At the DD-RSH-CAM level, a Gd dopant on an Al site (GdAl) in rhombohedral AlLaO₃ shows an emission linewidth at 300 K for electron capture by the +1 charge state of 0.81 eV.